{"compound": "Hf5ZrZn4", "space_group": "P4/mmm", "method": "r2SCAN", "field gradient Vzz (Zr) [×10²¹ V/m²]": -1.32, "field gradient's asymmetry (Zr)": 0.00, "quadrupole coupling size (Zr) [MHz]": 5.63, "highest NQR line (Zr) [MHz]": 1.69}
{"compound": "TlVO(SO₄)₂", "space_group": "P2₁2₁2₁", "method": "r2SCAN", "field gradient Vzz (Tl) [×10²¹ V/m²]": 6.18, "field gradient's asymmetry (Tl)": 0.33, "field gradient Vzz (V) [×10²¹ V/m²]": -3.05, "field gradient's asymmetry (V)": 0.91, "quadrupole coupling size (V) [MHz]": 3.83, "highest NQR line (V) [MHz]": 0.749}
{"compound": "Ca₂Pd₃P", "space_group": "R-3m", "method": "r2SCAN", "field gradient Vzz (Ca) [×10²¹ V/m²]": -0.87, "field gradient's asymmetry (Ca)": 0.00, "quadrupole coupling size (Ca) [MHz]": 0.857, "highest NQR line (Ca) [MHz]": 0.184, "field gradient Vzz (P) [×10²¹ V/m²]": 3.51, "field gradient's asymmetry (P)": 0.00}
{"compound": "Ag3Mn(IO3)6", "space_group": "P-1", "method": "r2SCAN", "field gradient Vzz (Mn) [×10²¹ V/m²]": -3.10, "field gradient's asymmetry (Mn)": 0.43, "quadrupole coupling size (Mn) [MHz]": 24.7, "highest NQR line (Mn) [MHz]": 7.18}
{"compound": "Ca₃Y₅Se₈", "space_group": "R-3m", "method": "r2SCAN", "field gradient Vzz (Ca) [×10²¹ V/m²]": 0.06, "field gradient's asymmetry (Ca)": 0.78, "quadrupole coupling size (Ca) [MHz]": 0.058, "highest NQR line (Ca) [MHz]": 0.012}
{"compound": "ScOF", "space_group": "Fddd", "method": "r2SCAN", "field gradient Vzz (Sc) [×10²¹ V/m²]": 5.02, "field gradient's asymmetry (Sc)": 0.45, "quadrupole coupling size (Sc) [MHz]": 26.7, "highest NQR line (Sc) [MHz]": 5.61, "field gradient Vzz (O) [×10²¹ V/m²]": -0.43, "field gradient's asymmetry (O)": 0.85}
{"compound": "NaTlCd2Br6", "space_group": "C2/c", "method": "r²SCAN+rVV10", "field gradient Vzz (Cd) [×10²¹ V/m²]": 5.18, "field gradient's asymmetry (Cd)": 0.87}
{"compound": "LaRhIrSb₂", "space_group": "P4/nmm", "method": "r2SCAN", "field gradient Vzz (La) [×10²¹ V/m²]": 2.40, "field gradient's asymmetry (La)": 0.00, "quadrupole coupling size (La) [MHz]": 12.0, "highest NQR line (La) [MHz]": 2.56, "field gradient Vzz (Rh) [×10²¹ V/m²]": -4.75, "field gradient's asymmetry (Rh)": 0.00}
{"compound": "BaY₂MnS₅", "space_group": "I4/mcm", "method": "r2SCAN", "field gradient Vzz (Mn) [×10²¹ V/m²]": -3.83, "field gradient's asymmetry (Mn)": 0.00, "quadrupole coupling size (Mn) [MHz]": 30.6, "highest NQR line (Mn) [MHz]": 9.17}
{"compound": "Pb4SeCl6", "space_group": "Cm", "method": "r²SCAN+rVV10", "field gradient Vzz (Se) [×10²¹ V/m²]": 8.04, "field gradient's asymmetry (Se)": 0.99}
{"compound": "K₄Pa₃NbO₁₂", "space_group": "Im-3m", "method": "r2SCAN", "field gradient Vzz (Nb) [×10²¹ V/m²]": 0.00}
{"compound": "Zr₆MnSe₂", "space_group": "P-62m", "method": "r2SCAN", "field gradient Vzz (Mn) [×10²¹ V/m²]": 0.16, "field gradient's asymmetry (Mn)": 0.00, "quadrupole coupling size (Mn) [MHz]": 1.29, "highest NQR line (Mn) [MHz]": 0.386, "field gradient Vzz (Se) [×10²¹ V/m²]": -4.18, "field gradient's asymmetry (Se)": 0.00}
{"compound": "Ca₃CuGe₃", "space_group": "C2/m", "method": "r2SCAN", "field gradient Vzz (Cu) [×10²¹ V/m²]": 3.24, "field gradient's asymmetry (Cu)": 0.19, "quadrupole coupling size (Cu) [MHz]": 17.2, "highest NQR line (Cu) [MHz]": 8.66}
{"compound": "Zn₃Fe₂(SeO₃)₆", "space_group": "P2₁/c", "method": "r²SCAN+U", "field gradient Vzz (Fe) [×10²¹ V/m²]": 2.67, "field gradient's asymmetry (Fe)": 0.38}
{"compound": "Y₂Ni₂Ga", "space_group": "Cmmm", "method": "r2SCAN", "field gradient Vzz (Ga) [×10²¹ V/m²]": -7.45, "field gradient's asymmetry (Ga)": 0.26, "quadrupole coupling size (Ga) [MHz]": 30.8, "highest NQR line (Ga) [MHz]": 15.6}
{"compound": "Y₂RuInC", "space_group": "P4/mmm", "method": "r2SCAN", "field gradient Vzz (Y) [×10²¹ V/m²]": -13.4, "field gradient's asymmetry (Y)": 0.71, "field gradient Vzz (Ru) [×10²¹ V/m²]": -20.9, "field gradient's asymmetry (Ru)": 0.00, "quadrupole coupling size (Ru) [MHz]": 233, "highest NQR line (Ru) [MHz]": 69.9}
{"compound": "TaNbB2", "space_group": "Amm2", "method": "r2SCAN", "field gradient Vzz (Ta) [×10²¹ V/m²]": 5.92, "field gradient's asymmetry (Ta)": 0.09, "quadrupole coupling size (Ta) [MHz]": 454, "highest NQR line (Ta) [MHz]": 97.2, "field gradient Vzz (Nb) [×10²¹ V/m²]": 2.59, "field gradient's asymmetry (Nb)": 0.10}
{"compound": "ScHf₂InN", "space_group": "P4/mmm", "method": "r2SCAN", "field gradient Vzz (Sc) [×10²¹ V/m²]": -5.57, "field gradient's asymmetry (Sc)": 0.00, "quadrupole coupling size (Sc) [MHz]": 29.6, "highest NQR line (Sc) [MHz]": 6.35, "field gradient Vzz (Hf) [×10²¹ V/m²]": -42.8, "field gradient's asymmetry (Hf)": 0.35}
{"compound": "W2Fe3Co", "space_group": "P63/mmc", "method": "r2SCAN", "field gradient Vzz (W) [×10²¹ V/m²]": -4.12, "field gradient's asymmetry (W)": 0.00, "field gradient Vzz (Fe) [×10²¹ V/m²]": -2.66, "field gradient's asymmetry (Fe)": 0.53, "field gradient Vzz (Co) [×10²¹ V/m²]": -5.11, "field gradient's asymmetry (Co)": 0.00}
{"compound": "Y₂Pt₃AgGa₄", "space_group": "P-4m2", "method": "r2SCAN", "field gradient Vzz (Y) [×10²¹ V/m²]": 5.25, "field gradient's asymmetry (Y)": 0.13, "field gradient Vzz (Ag) [×10²¹ V/m²]": 5.06, "field gradient's asymmetry (Ag)": 0.00}
{"compound": "CsPbGaF₆", "space_group": "P312", "method": "r2SCAN", "field gradient Vzz (Ga) [×10²¹ V/m²]": 0.52, "field gradient's asymmetry (Ga)": 0.00, "quadrupole coupling size (Ga) [MHz]": 2.13, "highest NQR line (Ga) [MHz]": 1.07, "field gradient Vzz (F) [×10²¹ V/m²]": 8.07, "field gradient's asymmetry (F)": 0.36}
{"compound": "BeCdGe₂P₄", "space_group": "I-4", "method": "r2SCAN", "field gradient Vzz (Be) [×10²¹ V/m²]": 0.099, "field gradient's asymmetry (Be)": 0.00, "quadrupole coupling size (Be) [MHz]": 0.126, "highest NQR line (Be) [MHz]": 0.063, "field gradient Vzz (Cd) [×10²¹ V/m²]": -0.25, "field gradient's asymmetry (Cd)": 0.00}
{"compound": "Ni₃Ir₂B₂", "space_group": "C2/m", "method": "r2SCAN", "field gradient Vzz (B) [×10²¹ V/m²]": 0.56, "field gradient's asymmetry (B)": 0.29, "quadrupole coupling size (B) [MHz]": 0.545, "highest NQR line (B) [MHz]": 0.276}
{"compound": "LaFe₆Al₆", "space_group": "Immm", "method": "r2SCAN", "field gradient Vzz (La) [×10²¹ V/m²]": -10.8, "field gradient's asymmetry (La)": 0.79, "quadrupole coupling size (La) [MHz]": 53.9, "highest NQR line (La) [MHz]": 10.8}